{"formula": "SbGaSe2Te", "case": "As incorporated on the Se sublattice (As_Se) (2-fold site) in a sheet, 1 in every 8 substituted", "xc": "DFT-LDA", "remark": "doubtful: it includes the strain energy of another functional's geometry", "substitution energy [eV]": 1.21}
{"formula": "MgNi2Si2", "case": "(100) surface slab, approximately 11 Å thick, indexed in the unit cell of the ordered structure", "xc": "PBEsol+DMFT", "calculated band gap E_g [eV]": 0.00}